HfSc3Co2 in Fmm2 / HSE06 / ΔEf 0.0 eV atom⁻¹
BaZn2 in P6/mmm / MACE-MPA-0 (machine-learned potential) / ΔEf -0.2 eV atom⁻¹
SrAu in R-3m / PBEsol / ΔEf -0.6 eV atom⁻¹
Li2NiO2 in P-3m1 / RPA@r2SCAN / ΔEf -1.7 eV atom⁻¹
ordered GaP0.2Sb0.8 in Cm / r2SCAN+SOC (remark: doubtful: it includes the strain energy of another functional's geometry) / ΔEf -0.3 eV atom⁻¹
SnP in R3m / r2SCAN+D3(BJ) / ΔEf 0.0 eV atom⁻¹
HfTiPd in P4/nmm / r2SCAN / ΔEf -0.5 eV atom⁻¹
Hf3W3Ge2Si in P-62m / r2SCAN / ΔEf -0.5 eV atom⁻¹
AlSe in P63/mmc / LDA / ΔEf -0.4 eV atom⁻¹
KMgCdInSe2S2 in C2 / r2SCAN / ΔEf -1.1 eV atom⁻¹
Na2AcBiSe4 in P2/m / r2SCAN / ΔEf -1.4 eV atom⁻¹
ordered Ga0.5Sc0.5N in C2/m / HSE06 / ΔEf -1.0 eV atom⁻¹
RuNiCu in P3m1 / HSE06 / ΔEf 0.3 eV atom⁻¹
NiAs-type VS / HSE06 / ΔEf -1.0 eV atom⁻¹ [observed: formation enthalpy = -188 kJ/mol, or -0.974 eV/atom (B8, 298 K)]
Cd3In3P3SeS2 in Cm / MACE-MPA-0 (machine-learned potential) / ΔEf -0.4 eV atom⁻¹
AgBS2 in I-42d / r2SCAN / ΔEf -0.3 eV atom⁻¹